{"formula": "YBr3 (yttrium(III) bromide)", "sg": "R-3, #148", "case": "freestanding sheet, 4 layers", "xc": "r²SCAN+D3(BJ)", "mean nearest-neighbour distance [angstrom]": 2.796, "thickness t measured between outermost atomic centres [angstrom]": 22.23, "mean layer spacing [angstrom]": 6.345}
{"formula": "C4HfZr4(101) slab", "sg": "I4/m, #87", "case": "11.8 Å film", "xc": "r2SCAN", "surface energy per unit area [J/m²]": 2.4}